First-principles data

crystal, system, theory, remark, Bader atomic charge q(O) in the electronic ground state [e], atoms-in-molecules (AIM) charge on O with the core vacancy present and its charge counted [e]
"hydroxylated α-Al2O3(0001), with 5.1 terminal OH and 5.1 bridging OH per nm²", "surface O atom (bonded to Al, and to Hf of the adsorbate; level with the adsorbate-free surface's top heavy atom) beside the adsorbed product of the step O-H* + Hf(NEtMe)4 → O-Hf(NEtMe)3* + HNEtMe, coverage 0.73 per nm²", r2SCAN on r2SCAN+rVV10 geometries, the product may have lower forms, -1.47, -0.83